Simulation summary

Mg$_{2}$Ba$_{2}$GeSi [No. 99] by r²SCAN → volume per atom 28.6 Å3/atom
Ba$_{5}$P$_{2}$OS [No. 36] by r2SCAN+rVV10 → a-axis electron effective mass 0.26 m0, effective mass of electrons along the crystallographic c axis 0.31 m0, electron effective mass along the b axis 2.4 m0
La6NiRu2Cl3 [C2/m] by r2SCAN+rVV10 → real part of the dielectric function at 633 nm 7.8, absorptive part ε$_{2}$ of the complex permittivity for 633 nm light 11
Cs4Pd(PO4)2 [P-1] by r²SCAN → electron mass 12° off the [10$\bar{1}$] direction 16 m0
Ga$_{3}$Ir$_{2}$Sc$_{2}$ [No. 12] by r²SCAN → enthalpy of formation -0.84 eV per atom
La3Ti3O8Se2 [P21/m] by r2SCAN+U → elastic modulus c$_{46}$ -8.1 GPa
C$_{28}$H$_{14}$F$_{10}$N$_{4}$ [No. 2] by r2SCAN+rVV10 → electron mass 17° off the [1$\bar{1}$1] direction 2.3 m0, electron m* at 28° relative to the a axis 5.5 m0, electron mass 18° off the [111] direction 14 m0
Pd$_{2}$Eu [No. 227] by r²SCAN → electronic DOS at the Fermi energy 0.62 per eV per atom
Tb$_{2}$NdNa$_{3}$Se$_{6}$ [No. 12] by r2SCAN+rVV10 → volume per atom 25.8 Å3/atom
FeSrLiF$_{6}$ [No. 14] by r2SCAN+U → magnetization M 0.00 μ_B/atom
Co$_{3}$ScP$_{2}$ [No. 12] by r²SCAN → average volume of scandium atoms by Bader partitioning 10.0 Å3, average volume of cobalt atoms by Bader partitioning 10.9 Å3, average volume of phosphorus atoms by Bader partitioning 14.7 Å3
ZnSb2 [P21/c] by HSE06 → theoretical minimum direct energy gap 0.90 eV, theoretical band-gap energy (incl. SOC) 0.80 eV, theoretical direct band gap with SOC 0.80 eV